clean Cu(111) surface, C atom (in C5CrO5; bonded to O and Cr, and to Cu of the surface; one of 4 alike) of reacted Cr(CO)6 (split into C5CrO5 (on Cu) and CO (on Cu)), surface coverage 1.14 nm⁻² by RPBE ΔSCF on r2SCAN+rVV10 geometries (remark: not checked against measurements; other products may be lower) → carbon 1s binding energy plus the work function of the adsorbate-free surface, relative to the 1s binding energy of carbon bonded to oxygen and chromium in Cr(CO)$_6$ vapor -2.75 eV
clean Mo(110) surface, reaction MoCl5 → MoCl4* + Cl* at a full inhibitor layer of ethanethiol (bound by EtSH → C2H5S* + ½ H2; 5.9 per nm²), 1.54 nm² periodic slab, gas held at 10 Pa by transition-state theory on optB88-vdW//r2SCAN+rVV10 (remark: not checked against measurements; each molecule is taken to wait as the bound ion; from a constrained structure, not a true saddle; the adsorbed precursor is ionized, so this holds only at about one per cell; the inhibitors move aside, over an unknown barrier; the top may be a constrained point on the way into the layer; with estimated vibrations) → log10 of the first-order rate constant for reaction of the adsorbed species, in s⁻¹, at 400 °C 0.0
AlCl3 adsorbed on hydroxylated MgO(111), with 13.1 bridging OH per nm², molecularly adsorbed at 1.09 per nm² by HSE06-D3//r2SCAN+rVV10 (remark: not checked against measurements; counts from the monomer, though the vapour can be largely dimers) → binding energy to the surface (negative if bound) -3.28 eV
hexagonal GaN, point defect $\mathrm{N_{i}}$, charge -1, Cs symmetry, local vibrational mode: the 2nd highest of 5, mostly of atoms other than the defect's N by HSE06 at r2SCAN's lattice → harmonic vibrational frequency 919 cm⁻¹
Nb [Im$\bar{3}$m], point defect $\mathrm{H_{i}}$, 1 bar H$_2$ atmosphere, in the absence of compound formation by r2SCAN+rVV10 on rescaled r2SCAN geometries (remark: beyond the dilute limit, so only a formal value) → base-10 logarithm of the solid solubility of hydrogen at 100 °C in atoms per matrix atom 3.7, base-10 logarithm of the solid solubility of hydrogen at 400 °C in atoms per matrix atom 0.8, base-10 logarithm of the solid solubility of hydrogen at 800 °C in atoms per matrix atom -0.6
one Au atom on free-standing pristine monolayer 1H-MoSe2 by HSE06+rVV10 on r2SCAN+rVV10 geometries (remark: the same calculation in r2SCAN+rVV10 missed its lab check) → E$_{sheet}$ + E$_{free}$ atom − E$_{sheet}$+atom at the most stable site 0.89 eV, transition-state energy for penetration relative to the free atom 2.51 eV
monoclinic HfO$_2$, point defect $\mathrm{P_{Hf}}$, charge +1, atom: Hf with 6 O at 1.97 to 2.24 Å, 4.0 Å from the defect by r2SCAN → ground-state Bader charge of Hf 2.61 e, change in Hf Bader charge relative to the perfect crystal -0.04 e
gas-phase reaction Ru(C6H6) + Si(OH)(NH2)3 → RuH(OSi(NH2)3)(C6H6), second reactant: a molecular model of a silanol on nitride; surface modeled: silicon nitride by transition-state theory with Eckart tunneling on r2SCAN-D4//ωB97X-D3(BJ) (ωB97X-V for some structures) (remark: not checked against measurements; another of the model's groups binds in the highest saddle, which may lie too low; needs a change of spin, so may be far slower; overstated, as the saddle lies below the reactants) → singlet-channel log₁₀[k$_∞$(100 °C)/(cm³ molecule⁻¹ s⁻¹)] -9.5, singlet-channel log₁₀[k$_∞$(200 °C)/(cm³ molecule⁻¹ s⁻¹)] -9.5, singlet-channel log₁₀[k$_∞$(300 °C)/(cm³ molecule⁻¹ s⁻¹)] -9.5, singlet-channel log₁₀[k$_∞$(400 °C)/(cm³ molecule⁻¹ s⁻¹)] -9.5